Computed values

gaseous Mo(NCMe)⁻, sextet, anion of: (acetonitrile)molybdenum / B2GP-PLYP-D3(BJ)//ωB97X-D3(BJ) (remark: the quartet is spin-contaminated, so the true gap may differ much; a ground state's spin is unsure) / ΔEel(sextet → quartet): 0.01 eV
gaseous Cr(PF3)2⁻, sextet, anion of: bis(trifluorophosphine)chromium / r²SCAN-D4//ωB97X-D3(BJ) (remark: the quartet is spin-contaminated, so the true gap may differ much) / ΔEel(sextet → quartet): 0.55 eV
gaseous FeOBr2⁻, sextet, anion of: dibromooxoiron / B2GP-PLYP-D3(BJ)//ωB97X-D3(BJ) (remark: the quartet is spin-contaminated, so the true gap may differ much) / ΔEel(sextet → quartet): 0.31 eV
gaseous CoCl2(NH2)⁺, sextet, cation of: amidodichlorocobalt / r²SCAN-D4//ωB97X-D3(BJ) (remark: the quartet is spin-contaminated, so the true gap may differ much) / ΔEel(sextet → quartet): 0.82 eV
gaseous WBr2⁻, sextet, anion of: tungsten dibromide / r²SCAN-D4//ωB97X-D3(BJ) (remark: a ground state's spin is unsure) / ΔEel(sextet → quartet): 0.62 eV
gaseous Fe(O2CH), name: (formato)iron / r²SCAN-D4//ωB97X-D3(BJ) (remark: the quartet is spin-contaminated, so the true gap may differ much; a ground state's spin is unsure) / ΔEel(sextet → quartet): 0.37 eV
gaseous FeCl2(CO)⁺, sextet, cation of: carbonyldichloroiron / B2GP-PLYP-D3(BJ)//ωB97X-D3(BJ) / ΔEel(sextet → quartet): 0.62 eV
gaseous Mo(CO)(N2)⁺, sextet, cation of: carbonyl(dinitrogen)molybdenum / PBE0-D3(BJ)//ωB97X-D3(BJ) / ΔEel(sextet → quartet): 0.53 eV
gaseous Re(NH2)⁻, sextet, anion of: amidorhenium / ωB97M-V//ωB97X-D3(BJ) (remark: a structure keeps a stray imaginary mode) / ΔEel(sextet → quartet): 0.59 eV
gaseous W(CO)(N2)⁺, sextet, cation of: carbonyl(dinitrogen)tungsten / B2GP-PLYP-D3(BJ)//ωB97X-D3(BJ) / ΔEel(sextet → quartet): 0.37 eV
gaseous FeO(OH)2⁻, sextet, anion of: dihydroxooxoiron / r²SCAN-D4//ωB97X-D3(BJ) / ΔEel(sextet → quartet): 0.04 eV
gaseous FeOF, name: fluorooxoiron / r²SCAN-D4//ωB97X-D3(BJ) (remark: the quartet is spin-contaminated, so the true gap may differ much; a ground state's spin is unsure) / ΔEel(sextet → quartet): 0.41 eV
gaseous RuI2⁺, sextet, cation of: ruthenium diiodide / ωB97M-V//ωB97X-D3(BJ) (remark: a ground state's spin is unsure) / ΔEel(sextet → quartet): -0.16 eV
gaseous MoFCl⁻, sextet, anion of: chlorofluoromolybdenum / r²SCAN-D4//ωB97X-D3(BJ) / ΔEel(sextet → quartet): 0.87 eV
gaseous FeBr2(CO)2⁺, sextet, cation of: dibromodicarbonyliron / PBE0-D3(BJ)//ωB97X-D3(BJ) (remark: a ground state's spin is unsure) / ΔEel(sextet → quartet): 0.10 eV
gaseous ReS, name: rhenium monosulfide / r²SCAN-D4//ωB97X-D3(BJ) (remark: a ground state's spin is unsure) / ΔEel(sextet → quartet): 0.53 eV
gaseous FeO2⁻, sextet, anion of: iron dioxide / PBE0-D3(BJ)//ωB97X-D3(BJ) (remark: a ground state's spin is unsure) / ΔEel(sextet → quartet): 0.09 eV / relative electronic energy of the doublet (sextet = 0): 0.54 eV
gaseous NbCl⁻, sextet, anion of: niobium monochloride / PBE0-D3(BJ)//ωB97X-D3(BJ) (remark: a ground state's spin is unsure) / ΔEel(sextet → quartet): 0.29 eV
gaseous MoCl(OMe)⁻, sextet, anion of: chloro(methoxo)molybdenum / ωB97M-V//ωB97X-D3(BJ) / ΔEel(sextet → quartet): 0.25 eV
gaseous FeI, name: iron monoiodide / r²SCAN-D4//ωB97X-D3(BJ) (remark: a ground state's spin is unsure) / ΔEel(sextet → quartet): 0.03 eV
gaseous Re(NMe2)⁻, sextet, anion of: (dimethylamido)rhenium / r²SCAN-D4//ωB97X-D3(BJ) / ΔEel(sextet → quartet): 0.42 eV
gaseous CrI2⁺, sextet, rearranged, cation of: chromium diiodide / r²SCAN-D4//ωB97X-D3(BJ) (remark: the quartet is spin-contaminated, so the true gap may differ much) / ΔEel(sextet → quartet): 0.19 eV
gaseous Mo(acac), name: (acetylacetonato)molybdenum / PBE0-D3(BJ)//ωB97X-D3(BJ) (remark: the quartet is spin-contaminated, so the true gap may differ much; a ground state's spin is unsure) / ΔEel(sextet → quartet): -0.04 eV
gaseous ReMe⁻, sextet, anion of: methylrhenium / B2GP-PLYP-D3(BJ)//ωB97X-D3(BJ) (remark: the quartet is spin-contaminated, so the true gap may differ much) / ΔEel(sextet → quartet): 0.56 eV
gaseous WH2⁻, sextet, anion of: tungsten dihydride / r²SCAN-D4//ωB97X-D3(BJ) / ΔEel(sextet → quartet): 0.29 eV
gaseous CrS⁻, sextet, anion of: chromium monosulfide / r²SCAN-D4//ωB97X-D3(BJ) (remark: the quartet is spin-contaminated, so the true gap may differ much) / ΔEel(sextet → quartet): 0.72 eV
gaseous MoMe2⁻, sextet, anion of: dimethylmolybdenum / B2GP-PLYP-D3(BJ)//ωB97X-D3(BJ) (remark: a ground state's spin is unsure) / ΔEel(sextet → quartet): 0.08 eV
gaseous Mo(CO)2⁺, sextet, cation of: dicarbonylmolybdenum / r²SCAN-D4//ωB97X-D3(BJ) / ΔEel(sextet → quartet): 0.00 eV
gaseous W(CO)(PH3)⁺, sextet, cation of: carbonyl(phosphine)tungsten / PBE0-D3(BJ)//ωB97X-D3(BJ) / ΔEel(sextet → quartet): 0.11 eV
gaseous FeBr, name: iron monobromide / ωB97M-V//ωB97X-D3(BJ) (remark: a ground state's spin is unsure) / ΔEel(sextet → quartet): -0.17 eV
gaseous CoOI2, name: diiodooxocobalt / B2GP-PLYP-D3(BJ)//ωB97X-D3(BJ) (remark: a ground state's spin is unsure) / ΔEel(sextet → quartet): 0.91 eV
gaseous CoF2(OH)⁺, sextet, cation of: difluoro(hydroxo)cobalt / B2GP-PLYP-D3(BJ)//ωB97X-D3(BJ) (remark: the quartet is spin-contaminated, so the true gap may differ much; a ground state's spin is unsure) / ΔEel(sextet → quartet): 0.10 eV